First-principles data

Compound	Space group	Method	Result
Fr2PbS3	C2/m, No. 12	r2SCAN+rVV10	electron occupation of the 6s subshell per lead atom 1.4; DOS-weighted average of E − E_VBM over occupied Pb 6s states -8.34 eV; electron occupation of the 6p subshell per lead atom 1.9; electron occupation of the 3p subshell per sulfur atom 4.9; DOS-weighted average of E − E_VBM over occupied S 3p states -1.01 eV
SbTeY	P4/nmm, No. 129	r2SCAN+rVV10	electron occupation of the 5p subshell per tellurium atom 4.5; EF-referenced center of mass of the occupied Te 5p partial DOS -2.36 eV
C8H10Cd2N4O10S	P-1	r2SCAN+rVV10	electron occupation of the 2p subshell per nitrogen atom 3.7; DOS-weighted average of E − E_VBM over occupied N 2p states -4.82 eV; electron occupation of the 1s subshell per hydrogen atom 0.5; DOS-weighted average of E − E_VBM over occupied H 1s states -7.03 eV; electron occupation of the 3p subshell per sulfur atom 1.2; DOS-weighted average of E − E_VBM over occupied S 3p states -6.19 eV
BiC2PbSc4	P-6m2, No. 187	r2SCAN	electron occupation of the 3d subshell per scandium atom 1.7; electron occupation of the 6s subshell per lead atom 1.6; EF-referenced center of mass of the occupied Pb 6s partial DOS -8.60 eV; electron occupation of the 6p subshell per lead atom 2.9; EF-referenced center of mass of the occupied Pb 6p partial DOS -2.23 eV; electron occupation of the 2p subshell per carbon atom 3.5
CdO4Pd3	Pm-3n, No. 223	r2SCAN	electron occupation of the 4d subshell per cadmium atom 10; EF-referenced center of mass of the occupied Cd 4d partial DOS -8.80 eV; electron occupation of the 4d subshell per palladium atom 8.6; EF-referenced center of mass of the occupied Pd 4d partial DOS -3.06 eV; electron occupation of the 2p subshell per oxygen atom 5.0; EF-referenced center of mass of the occupied O 2p partial DOS -4.99 eV
BBaKO8P2	Cc, No. 9	r2SCAN	electron occupation of the 3p subshell per phosphorus atom 1.1; DOS-weighted average of E − E_VBM over occupied P 3p states -4.83 eV; electron occupation of the 2p subshell per oxygen atom 5.1; DOS-weighted average of E − E_VBM over occupied O 2p states -2.53 eV
C4Dy2Fe	Ibam, No. 72	r2SCAN	electron occupation of the 5d subshell per dysprosium atom 1.9; EF-referenced center of mass of the occupied Dy 5d partial DOS -3.78 eV; electron occupation of the 3d subshell per iron atom 6.8; EF-referenced center of mass of the occupied Fe 3d partial DOS -2.10 eV; electron occupation of the 2p subshell per carbon atom 3.2; EF-referenced center of mass of the occupied C 2p partial DOS -4.75 eV
GdI6LiNa2	C2, No. 5	r2SCAN+rVV10	electron occupation of the 5d subshell per gadolinium atom 1.8; electron occupation of the 4f subshell per gadolinium atom 7.1; DOS-weighted average of E − E_VBM over occupied Gd 4f states -4.46 eV; electron occupation of the 5p subshell per iodine atom 5.5; DOS-weighted average of E − E_VBM over occupied I 5p states -1.20 eV
Ga2Ni9Sn	P4/mmm, No. 123	r2SCAN	electron occupation of the 3d subshell per nickel atom 8.9; EF-referenced center of mass of the occupied Ni 3d partial DOS -1.93 eV; electron occupation of the 4s subshell per gallium atom 1.3; EF-referenced center of mass of the occupied Ga 4s partial DOS -7.38 eV; electron occupation of the 4p subshell per gallium atom 2.5; EF-referenced center of mass of the occupied Ga 4p partial DOS -4.32 eV
GaSc2Zn2	P4/mbm, No. 127	r2SCAN	electron occupation of the 3d subshell per scandium atom 2.0; EF-referenced center of mass of the occupied Sc 3d partial DOS -1.24 eV; electron occupation of the 3d subshell per zinc atom 9.9; EF-referenced center of mass of the occupied Zn 3d partial DOS -7.31 eV; electron occupation of the 4s subshell per gallium atom 1.4; EF-referenced center of mass of the occupied Ga 4s partial DOS -6.48 eV
As2Sb3	R-3m, No. 166	r2SCAN+rVV10	electron occupation of the 5s subshell per antimony atom 1.8; EF-referenced center of mass of the occupied Sb 5s partial DOS -9.18 eV; electron occupation of the 5p subshell per antimony atom 3.0; EF-referenced center of mass of the occupied Sb 5p partial DOS -3.53 eV; electron occupation of the 4s subshell per arsenic atom 1.8; EF-referenced center of mass of the occupied As 4s partial DOS -10.87 eV
EuLuCuS3	Cmcm	r2SCAN	electron occupation of the 5d subshell per europium atom 1.4; electron occupation of the 4f subshell per europium atom 6.9; DOS-weighted average of E − E_VBM over occupied Eu 4f states -0.09 eV; electron occupation of the 5d subshell per lutetium atom 2.0; electron occupation of the 4f subshell per lutetium atom 14; DOS-weighted average of E − E_VBM over occupied Lu 4f states -5.79 eV